When Pt2GaSi2 in P63/mmc is calculated with DFT-r2SCAN, the K_0 is 165 GPa. When CsSb in P212121 is calculated with r2SCAN+rVV10, the K_0 is 14 GPa. When ZrNi4In in F-43m is calculated with DFT-r2SCAN, the K_0 is 180 GPa. We ran DFT-r2SCAN on NbPt3 in I4/mmm and found that its K_0 is 274 GPa. When YSi2 in I4/mmm is calculated with DFT-r2SCAN, the K_0 is 88 GPa. We ran DFT-r2SCAN on YSc2Si4 in Cmcm and found that its K_0 is 92 GPa. We ran DFT-r2SCAN on Hf2MoIn in P4/mmm and found that its K_0 is 132 GPa. When NbZn5 in Cmmm is calculated with DFT-r2SCAN, the K_0 is 118 GPa. We ran DFT-r2SCAN on Mg15Hf48AuN16 in Fmm2 and found that its K_0 is 126 GPa. We ran r2SCAN+rVV10 on Bi3SbSe3 in P21/m and found that its K_0 is 26 GPa. When CuIn2AsS2 in I-4m2 is calculated with DFT-r2SCAN, the K_0 is 67 GPa. We ran r2SCAN+rVV10 on Sr2CaF6 in Immm and found that its K_0 is 82 GPa. We ran r2SCAN+rVV10 on Rb2HgSnTe4 in I-42m and found that its K_0 is 20 GPa. When As2Te2Se in C2/m is calculated with r2SCAN+D4, the K_0 is 23 GPa. When Ca2RhIrO6 in P21/c is calculated with DFT-r2SCAN, the K_0 is 185 GPa. We ran r2SCAN+rVV10 on CaMg2As2 in P-3m1 and found that its K_0 is 56 GPa. We ran DFT-r2SCAN on PrGd7Ga8O24 in Cm and found that its K_0 is 195 GPa. When P4S4 in P21/c is calculated with r2SCAN+rVV10, the K_0 is 12 GPa. When CaLa2In3 in P-3m1 is calculated with r2SCAN+rVV10, the K_0 is 49 GPa. We ran DFT-r2SCAN on Ti2Pd3 in Cmcm and found that its K_0 is 171 GPa. We ran DFT-r2SCAN on KPt3Ga2 in P6/mmm and found that its K_0 is 127 GPa. We ran DFT-r2SCAN on NiPt3Ga in Cmcm and found that its K_0 is 228 GPa. We ran DFT-r2SCAN on YCu4Ge2 in P42/mnm and found that its K_0 is 120 GPa. We ran r2SCAN+rVV10 on TaS3 in C2/m and found that its K_0 is 41 GPa.